Computed values

ScPtGe (scandium platinum germanide) [Pnma], (101) face; the study of adsorption in BEEF-vdW (on RPBE's structures); BEEF-vdW error estimate for E$_{ads}$(H): 0.23 eV; BEEF-vdW ensemble standard deviation of the CH$_{3}$ adsorption energy: 0.23 eV; BEEF-vdW error estimate for the adsorption energy of H relative to that of CH$_{3}$: 0.08 eV
B$_{2}$Mg$_{3}$O$_{8}$Ti [Pmc2$_{1}$]; r2SCAN+rVV10; formation energy: -3.02 eV atom⁻¹
In2WO6 [P212121]; DFT-HSE06; calculated E$_{g}$^dir: 4.21 eV; calculated energy gap including spin-orbit interaction: 4.18 eV
intermetallic Y$_{2}$AgHg [Fm$\bar{3}$m], (110) face; RPBE; DFT-RPBE adsorption energy E$_{ads}$ of O: -2.648 eV